Computed values

Task: estimate the MS0 result for TiVCo₂P₂ (space group P4̄m2, No. 115).
Answer: net magnetic moment μ 0.17 μB per atom

Task: estimate the r2SCAN result for Ta₉SnPb₂ (space group C2/m, No. 12) (remark: doubtful).
Answer: mixing energy relative to Ta₃Sn and Ta₃Pb in the P4/mmm structure -1.571 meV atom⁻¹

Q: What does MACE-MPA-0 (machine-learned potential) give for Al₂In₂N₂PAs (space group Pmm2, No. 25) (+1% biaxial strain in the (100) plane) (remark: doubtful: it relaxed to a cell whose proportions differ from the given one's by over 8%; without LO-TO splitting)?
A: The ω_max(Γ) is 604 cm^-1.

Q: What does r2SCAN-L give for D022 VAl₃ (+1% biaxial strain in the (110) plane)?
A: The N(E) within ~0.2 eV of E_F is 0.235 states/eV per atom, the average Fermi velocity is 1.983 10⁵ m/s, the E_strain is 2.654 meV atom⁻¹ and the average in-plane normal stress (+ tensile, − compressive) is 3.279 GPa.

Q: What does r2SCAN+D3(BJ) give for InGaSe₂ (space group R3m, No. 160)?
A: The formation energy is -0.65 eV/atom.

Q: What does PBEsol+DMFT give for TaRhCoZn (space group I4̄m2, No. 119) (at 20 GPa)?
A: The long-time d-shell moment in the paramagnet (maximum over sites) is 0.120 Bohr magnetons, the largest instantaneous d-electron local moment is 1.395 Bohr magnetons and the m*/m_band is 1.191.

Q: What does revM06 give for TeSe2 (space group R-3m) (+1% biaxial strain in the (0001) plane) (remark: doubtful)?
A: The computed energy gap is 1.32 eV.

Task: estimate the HSE06 result for AgBiSF₂ (space group Cmcm, No. 63).
Answer: formation energy -1.38 eV/atom

Q: What does r2SCAN give for ZnHfF₆ (space group Fm3̄m, No. 225)?
A: The volume per atom is 16.1 Å3/atom.

Q: What does r2SCAN+D3(BJ) give for AlBNAs (space group Amm2, No. 38)?
A: The effective mass of electrons is 0.52 mₑ.

Q: What does r2SCAN give for AgHgBiF6 (space group P3)?
A: The volume per atom is 13.6 Å3/atom.

Q: What does DD-RSH-CAM give for Ag₃TaSSe₃ (space group R3m, No. 160) (-1.5% biaxial strain in the (0001) plane)?
A: The computed energy gap is 3.21 eV.

Task: estimate the PET-OMat-S (machine-learned potential) result for HfNb₂O₄ (space group I4₁/amd, No. 141) (remark: doubtful: this method may have relaxed the cell to another structure than the given one).
Answer: lowest optical phonon frequency at Γ (imaginary shown as negative) -267.4 cm^-1

Task: estimate the HSEsol result for InGa₆As₅Sb₂ (space group Imm2, No. 44) (-2% biaxial strain in the (001) plane).
Answer: computed energy gap 0.62 eV

Task: estimate the HSE06 result for MgAgInAl (space group Cm, No. 8) (remark: doubtful: it includes the strain energy of another functional's geometry).
Answer: formation energy -0.04 eV/atom

Q: What does rVV10 give for V₃Te₂ (space group I4/mmm, No. 139)?
A: The formation energy is -0.13 eV/atom.

Q: What does HISS give for FrScSe2 (space group R-3m)?
A: The computed energy gap is 2.58 eV.

Task: estimate the PBEsol result for Ga₃AlN₄ (space group R3̄m, No. 166).
Answer: mass density 6.635 g/cm³, mean nearest-neighbour distance 2.083 Å, a-axis length 2.956 Å, c lattice constant 28.98 Å and mean Ga-site bond distance (CN = 6) 2.104 Å

Task: estimate the rev-vdW-DF2 result for TiPt₂Se₃Te₃ (space group P3m1, No. 156).
Answer: volume per atom 24.3 Å3/atom

Task: estimate the SevenNet-l3i5 (machine-learned potential) result for Rb₃AgTe (space group P6₃/m, No. 176).
Answer: volume per atom 44.4 Å3/atom

Q: What does r2SCAN+D3(BJ)-ATM give for Hf3Ge3N8 (space group R-3m)?
A: The volume per atom is 11.6 Å3/atom.

Q: What does MS2 give for L12 NbRu₃?
A: The volume per atom is 14.4 Å3/atom.

Task: estimate the r2SCAN result for In2Al2PBi3 (space group P3m1).
Answer: formation energy -0.08 eV/atom

Task: estimate the WC result for MgPt₆Pd (space group Fm3̄m, No. 225).
Answer: computed energy gap 0.00 eV